First-principles data

compound; system; theory; remark; result
gaseous WHF4; -; ωB97M-V//PBE0-D3(BJ); -; spin multiplicity of the ground state 2
gaseous NiCp(allyl); -; ωB97M-V//PBE0-D3(BJ); -; spin multiplicity of the ground state 1
gaseous Mo(cod)(CO); name: carbonyl(1,5-cyclooctadiene)molybdenum; ωB97M-V//ωB97X-D3(BJ); -; ground-state multiplicity 1
gaseous RuOBr⁺; cation of: bromooxoruthenium; ωB97M-V//ωB97X-D3(BJ); a ground state's spin is unsure; ground-state multiplicity 1
gaseous RhHF2⁺; cation of: difluorohydridorhodium; ωB97M-V//ωB97X-D3(BJ); -; ground-state multiplicity 4
gaseous OsF3⁻; anion of: osmium trifluoride; ωB97M-V//ωB97X-D3(BJ); -; ground-state multiplicity 5
gaseous CoCp2; -; ωB97M-V//PBE0-D3(BJ); a ground state's spin is unsure; spin multiplicity of the ground state 2
gaseous MoCl(OMe)⁻; anion of: chloro(methoxo)molybdenum; ωB97M-V//ωB97X-D3(BJ); -; ground-state multiplicity 6